HSE06 run on O interstitial near the Si(001) interface with HfSiO4, 0.8 Å into the Si from interface 2, the lower (001) face of Si against HfSiO4, bonded to 2 Si at charge 0, bonded to 1 Hf + 1 Si at charge -2 (remark: one site in one model; shallow levels aren't counted) finished: Fermi-level-independent charge state within the band gap of Si = 0.00 e
r²SCAN run on O vacancy near the Si(001)/SiO2 boundary (model no. 3), z = 1.8 Å into a-SiO2 (z = 0 at interface 1), bonding neighbors: 2 Si (remark: one site in one model; shallow levels aren't counted) finished: Fermi-level-independent charge state within the band gap of Si = 0.00 e